Fr2Pd3S4 (space group Fmmm)
functional: r2SCAN+rVV10
volume: 26.8 Å³/atom